compound & space group & functional & result \\
\hline
β'-Mo$_9$O$_{26}$ & - & DFT (r2SCAN) & crystallographic density D$_x$ 4.24 g/cc; energy relative to competing phases -1 meV/atom; cohesive energy E$_c$ 5.65 eV per atom \\
monoclinic Zn$_{15}$IrO$_{12}$S$_4$ & Cm, no. 8 & DFT (r2SCAN) & crystallographic density D$_x$ 5.71 g/cc; energy relative to competing phases 151 meV/atom; cohesive energy E$_c$ 3.61 eV per atom \\
monoclinic ScV$_2$O$_6$ & Pc, no. 7 & r2SCAN+U & crystallographic density D$_x$ 4.17 g/cc; energy relative to competing phases 92 meV/atom \\
monoclinic Tc$_3$NiP$_4$ & Pm, no. 6 & DFT (r2SCAN) & crystallographic density D$_x$ 7.47 g/cc; energy relative to competing phases -30 meV/atom; cohesive energy E$_c$ 5.25 eV per atom; density of states at the Fermi energy 0.23 per eV per atom \\